{"formula": "YMn₃Nb₃Ge₆", "sg": "P6mm", "case": "+1.6% (0001) biaxial strain", "xc": "DFT (PBEsol)", "volume per atom [Å³ per atom]": 16.5}